Task: estimate the r2SCAN result for (0001) cleavage through a layer of substitutional Al on Ru sites in Ru [P6_3/mmc] (Al coverage 5.26 atoms nm⁻² or 1 per 3 primitive 1×1 cells, no net cell charge, cleavage through a 2.13 Å interlayer gap) (remark: not checked against measurements).
Answer: W_sep(with Al) − W_sep(pure) per Al atom for rigid cleavage -1.11 eV, peak tensile stress in unrelaxed cleavage 35.5 GPa and relative change in cohesive strength (peak traction) vs. the pure crystal -10.4 %

Q: What does r2SCAN give for (100) cleavage through a layer of substitutional Al on Mo sites in Mo [Im-3m] (Al coverage 2.52 atoms nm⁻² or 1 per 4 primitive 1×1 cells, no net cell charge, cleavage through a 1.58 Å interlayer gap) (remark: not checked against measurements; r2SCAN probably overstates the clean faces' magnetism)?
A: The W_sep(with Al) − W_sep(pure) per Al atom for rigid cleavage is -1.52 eV, the peak tensile stress in unrelaxed cleavage is 40.7 GPa and the relative change in cohesive strength (peak traction) vs. the pure crystal is -5.0 %.

Q: What does PBEsol on rescaled r2SCAN geometries give for cleavage through a sheet of Al on Cu sites in the (111) plane of Cu [Fm-3m] (9.04 Al per nm² or 1 per 2 primitive cells of the plane, neutral cell, cut between atomic planes 2.06 Å apart) (remark: not checked against measurements)?
A: The W_sep(with Al) − W_sep(pure) per Al atom for rigid cleavage is -0.26 eV, the maximum traction under rigid separation (estimated at the r2SCAN peak-traction opening) is 21.3 GPa and the relative change in peak traction compared with the pure crystal, estimated at the r2SCAN peak opening is -9.9 %.